Calculated properties

With AM05, we obtain for rock-salt lithium iodide an incompressibility of 19 GPa. As measured, it has a bulk modulus of 17.1 GPa (NaCl structure, 298 K, adiabatic).

With revTPSS, we obtain for CuSiO3·H2O (R-3) an a-axis length of 14.679 Å and a c of 7.782 Å. Experimentally, it has a = 14.61, c = 7.8 Å (dioptase (phenacite type), 298 K, X-ray diffraction).

With r2SCANh, we obtain for jamesonite (Pb₄FeSb₆S₁₄) a computed E_g^dir of 1.86 eV.

Calculations on NbCo₃ (P6₃mc) with HSE06+D3 yield a volume of 12.6 Å³/atom.